Computed values

Compound; Case; Functional; Remark; Result
monoclinic HfO2(-111) hydroxylated to 2.3 bridged and 2.3 terminal OH groups/nm²; "surface O atom (bonded to H and Hf, and to Hf of the adsorbate; 0.1 Å above the adsorbate-free surface's top heavy atom) beside the adsorbed product of the step O-HfBr3* + H2O → O-HfBr2(OH)* + HBr (earlier: HfBr4 binds at O-H and loses Br as HBr), coverage 0.76 × 10¹⁴ cm⁻²"; r2SCAN ΔSCF on r2SCAN+rVV10 geometries; "its lab check passed, but had no case like this; the product may have lower forms"; "O 1s core-electron binding energy (CEBE) from the adsorbate-free substrate's vacuum level on a scale anchored to one measured line 536.85 eV; XPS chemical shift of O 1s from the substrate component 1.64 eV; O 1s CLS in the initial-state approximation, relative to the substrate peak 0.74 eV; O 1s XPS shift due to final-state effects, measured from the substrate's own peak 0.90 eV"
(101) surface of α-cristobalite SiO2 with a single-silanol density of 4.9 nm⁻²; "surface O atom (bonded to H, and to O of the adsorbate; accepting an H bond from O, donating an H bond to O; 0.1 Å above the adsorbate-free surface's top heavy atom) beside reacted atomic O (turned into HO2 (with OH from the slab, on Si)), coverage 0.61 × 10¹⁴ cm⁻²"; PBEsol ΔSCF on r2SCAN+rVV10 geometries; "its lab check passed, but had no case like this; other products may be lower; less sure, as electrons probably drifted into a level that the hole pulls down"; "O 1s core-electron binding energy (CEBE) from the adsorbate-free substrate's vacuum level on a scale anchored to one measured line 539.66 eV; XPS chemical shift of O 1s from the substrate component 1.72 eV"
Al2O3 (amorphous, 7.2 surface OH per nm²); "surface O atom (bonded to 2 H and Al; donating an H bond to Cl; 0.1 Å below the adsorbate-free surface's top heavy atom) beside reacted SiMeCl3 (split into CH3Cl2Si (on O) and Cl (with no bond to the surface)), coverage 0.90 × 10¹⁴ cm⁻²"; HSE06 ΔSCF on r2SCAN+rVV10 geometries; "its lab check passed, but had no case like this; one small patch, and a learned potential made the glass; the surface is metastable, as it has a lower form; other products may be lower"; "O 1s core-electron binding energy (CEBE) from the adsorbate-free substrate's vacuum level on a scale anchored to one measured line 539.42 eV; XPS chemical shift of O 1s from the substrate component 3.43 eV"